Computed values

Calculations on hcp-Ru STGB (11-22)[1-100] with Sn solute (Γ = 1/0.95 atoms/nm²) with PBEsol (remark: the same calculation in r2SCAN missed its lab check) yield a segregation energy at the most stable site, relative to a substitutional site in bulk Ru (negative = favorable segregation) of -0.58 eV.